Calculated properties

B3LYP-D4/C-PCM gives the third TS of the aqueous Ga(OH)<sub>2</sub>(H<sub>2</sub>O)-AsH<sub>2</sub> + H<sub>3</sub>PO<sub>4</sub> reaction (Ga-As bond-breaking pathway, cluster model of GaAs) (6 further explicit waters, etchant at 1 mol/L, a path on which the metal first binds the new group; at this point: Ga-As breaks) (remark: the vibrations don't confirm a saddle) a length of the Ga–As bond to the leaving group of 3.227 Å and an imaginary frequency magnitude of 27 cm⁻¹.
a collision-limit estimate on ωB97M-V//PBE0-D3(BJ) with Lindemann falloff gives the gas-phase reaction Al(C2H5)2(dmap) → Al(C2H5)(dmap) + C2H5 (dmap: 1-dimethylamino-2-propoxide) (remark: not checked against measurements) a log10 of an upper bound on the rate constant in s⁻¹ at 300 °C, in 100 Pa of N<sub>2</sub> of -11.8.